compound & symmetry & functional & shear modulus (Hill average) [GPa] & Young's modulus (Hill average) [GPa] & highest zone-centre vibration of the computed cell [cm⁻¹] & energy of mixing from ZrTe and ZrSe in the P63/mmc structure [meV/atom] & Poisson's ratio (Hill average) & longitudinal speed of sound in a polycrystal [km/s] \\
\hline
Zr3Te2Se & Cmcm & PET-OMat-S (machine-learned potential) & 54.05 & 136.4 & 206.2 & 28.24 & 0.262 & 4.772 \\